{"compound": "Sc7Cl12", "space_group": "R-3", "system": "aluminum substituting for scandium (AlSc) (6-fold site), 1 in 14", "method": "SCAN", "remark": "doubtful: it includes the strain energy of another functional's geometry", "substitution energy [eV]": 3.21}
{"compound": "AlGaRh2Mn2Ti2", "space_group": "P-4m2", "system": "neutral rhodium antisite on the titanium site (RhTi) (site 2 of 2), 32-atom cell, from the pure elements", "method": "DFT (PBEsol)", "formation enthalpy [eV]": 1.56}
{"compound": "Bi2YLa", "space_group": "R-3m", "system": "germanium substituting for bismuth (GeBi), 1 in 14", "method": "r²SCAN+SOC", "remark": "doubtful: it includes the strain energy of another functional's geometry", "substitution energy [eV]": 0.70}
{"compound": "NiMn3Se6", "space_group": "R-3", "method": "MACE-MPA-0 (machine-learned potential)", "cell volume per atom [Å³ per atom]": 19.8}
{"compound": "Al4Se3SCl4", "space_group": "P3m1", "method": "PET-MAD-S 1.6+D3(BJ) (machine-learned potential)", "enthalpy of formation [eV/atom]": -1.42}
{"compound": "Zn4PdPt2", "space_group": "I4/mmm", "system": "silver substituting for zinc (AgZn), 1 in 16", "method": "hybrid DFT (HSE06)", "DOS near EF (about ±0.4 eV) [states/eV per atom]": 0.215}
{"compound": "Cs2SrZn2Se4", "space_group": "C2/m", "system": "(010) surface, 6.3 Å film", "method": "WC", "ionization potential (IP) [eV]": 3.51}
{"compound": "Hg3S2Se(010) surface", "space_group": "Cc", "system": "12.7 Å film", "method": "DFT (PBEsol)", "surface energy σ [J m⁻²]": 0.21}
{"compound": "BaLiOH", "space_group": "P4/nmm", "system": "sodium substituting for lithium (NaLi), 1 in 8", "method": "r²SCANh", "computed maximum gap around the Fermi energy [eV]": 3.294, "computed gap between the highest occupied and lowest unoccupied levels [eV]": 3.294}
{"compound": "NiGe2", "space_group": "Fm-3m", "method": "DFT (PBEsol)", "DOS near EF (about ±0.4 eV) [states/eV per atom]": 0.379}
{"compound": "Fr2NiCl6", "space_group": "Fm-3m", "system": "(110) surface, 10.9 Å film", "method": "EV93", "ionization potential (IP) [eV]": 6.34}
{"compound": "Al4NP2As", "space_group": "Cm", "system": "neutral phosphorus-site vacancy (VP) (site 2 of 2), 32-atom cell", "method": "PBE0", "remark": "doubtful", "total magnetic moment per cell [μ_B]": 0.500, "largest on-site spin moment [μ_B]": 0.084}
{"compound": "Ta3WMo2", "space_group": "Cmmm", "system": "(100) surface, 4.6 Å film", "method": "r²SCAN+SOC", "DOS near EF (about ±0.2 eV) [states/eV per atom]": 1.244}
{"compound": "Ca2Cu3Zn", "space_group": "Fmmm", "method": "BEEF-vdW", "DOS near EF (about ±0.4 eV) [states/eV per atom]": 0.457}
{"compound": "Zn2CuAg(100) surface", "space_group": "I-4m2", "system": "9.3 Å film", "method": "hybrid DFT (HSE06)", "remark": "doubtful", "DOS near EF (about ±0.2 eV) [states/eV per atom]": 0.275}
{"compound": "Ti5NbSi6", "space_group": "Immm", "method": "DFT (r2SCAN)", "lattice parameter a [Å]": 3.593, "b [Å]": 4.280, "unit cell dimension c [Å]": 22.83}
{"compound": "Ga3Co4Mg", "space_group": "R-3m", "system": "indium substituting for gallium (InGa) (8-fold site), 1 in 12", "method": "DFT (r2SCAN)", "lattice parameter a [Å]": 4.079, "unit cell dimension c [Å]": 19.98, "average distance from the impurity site to the 8 nearest atoms [Å]": 2.539, "lattice volume change on a per-atom basis [%]": 1.886}
{"compound": "pyrite-type palladium dinitride(110) surface", "system": "6.9 Å film", "method": "DFT (PBEsol)", "avg. NN distance rNN [Å]": 1.381, "minimum interatomic distance [Å]": 1.128}
{"compound": "AsSBr", "space_group": "P21/m", "system": "sheet, 3 layers", "experiment": "bulk AsSBr (phase not stated): optical gap 2.67 eV (absorption edge)", "method": "HSE06+D3", "computed VBM–CBM gap [eV]": 2.03}
{"compound": "AgCuK4Sb2", "space_group": "C2/m", "method": "DFT (r2SCAN)", "me* [m_e]": 0.41}
{"compound": "Sn2In3RhLa3", "space_group": "P31m", "method": "MS-B86bl", "DOS near EF (about ±0.4 eV) [states/eV per atom]": 0.453}
{"compound": "ZnSiO3", "space_group": "Ibam", "system": "Co substituting for Si, 1 in 8", "method": "hybrid DFT (HSE06)", "remark": "doubtful", "computed maximum gap around the Fermi energy [eV]": 2.528}
{"compound": "MoP2", "space_group": "Cmc21", "system": "Cr substituting for Mo, 1 in 12", "method": "r²SCAN+rVV10", "substitution energy [eV]": 0.90}
{"compound": "AlLiK2P2", "space_group": "Ibam", "system": "sodium substituting for lithium (NaLi), 1 in 4", "method": "N12", "computed maximum gap around the Fermi energy [eV]": 1.949, "computed gap between the highest occupied and lowest unoccupied levels [eV]": 1.949}